Calculated properties

Calculations on the aqueous cleavage of the Si-O bond of SiH(SiH3)2-OH (a cluster model of silicon) by H3PO4 (3 further explicit waters, etchant at 1 mol/L, direct path with no adduct) with PBE0-D3(BJ)/SMD//B3LYP-D4 (remark: this method missed its lab check) yield a G(reactant complex) − G(separated reactants) at 25 °C of 22.4 kJ mol⁻¹, a transition-state free energy relative to infinitely separated reactants at 25 °C (new Si–O bond forms as old Si–O bond breaks, with 3 H transfers) of 56.5 kJ mol⁻¹ and a free energy of the product complex with respect to the isolated reactants at 25 °C of 6.9 kJ mol⁻¹.
Calculations on the aqueous cleavage of the Ge-H bond of GeH(GeH3)2-H (a cluster model of germanium) by F⁻ with NH4⁺ (direct mechanism with no adduct intermediate, 3 additional explicit waters, preformed etchant complex at 1 mol/L) with LC-ωPBE-D3(BJ)/SMD//B3LYP-D4 (remark: this method missed its lab check) yield a G(reactant complex) − G(separated reactants) at 25 °C of 23.8 kJ mol⁻¹, a relative Gibbs free energy of the TS for Ge–F formation, Ge–H cleavage and H transfer at 25 °C (separated reactants = 0) of 152.0 kJ mol⁻¹ and a free energy of the product complex with respect to the isolated reactants at 25 °C of 50.4 kJ mol⁻¹.
Calculations on F⁻-induced Ge–O bond scission in the GeO2 model cluster Ge(OH)3-OGe(OH)3 in water (3 additional explicit water molecules, 1 M etchant, associative mechanism) with r2SCAN-D4/SMD//B3LYP-D4 (remark: this method missed its lab check) yield a G(reactant complex) − G(separated reactants) at 25 °C of -12.2 kJ mol⁻¹, a Gibbs energy of activation Δ‡G for TS1 measured from the isolated reactants (formation of the Ge-F bond, 25 °C) of 4.2 kJ mol⁻¹, a G(adduct intermediate) − G(separated reactants) at 25 °C of -18.7 kJ mol⁻¹, a ΔG‡(TS2) with respect to the separated reactants for Ge–O bond scission at 25 °C of 34.4 kJ mol⁻¹ and a free energy of the product complex with respect to the isolated reactants at 25 °C of -11.4 kJ mol⁻¹.
With PBE0-D3(BJ)/SMD//B3LYP-D4, we obtain for aqueous Si-O scission with HF2⁻ as the etching species (Si(OH)3-OSi(OH)3 cluster for SiO2) (no further explicit waters, etchant at 1 mol/L, associative path) (remark: this method missed its lab check; with so few waters the separated reactants lie too high, so the etchant seems too reactive) a G(reactant complex) − G(separated reactants) at 25 °C of -19.8 kJ mol⁻¹, a Gibbs energy of activation Δ‡G for TS1 measured from the isolated reactants (formation of the Si-F bond, 25 °C) of 21.0 kJ mol⁻¹, a G(adduct intermediate) − G(separated reactants) at 25 °C of 4.5 kJ mol⁻¹, a Gibbs free energy of TS2 (Si–O bond cleavage with H transfer) relative to the separated reactants at 25 °C of 27.9 kJ mol⁻¹ and a free energy of the product complex with respect to the isolated reactants at 25 °C of -7.4 kJ mol⁻¹.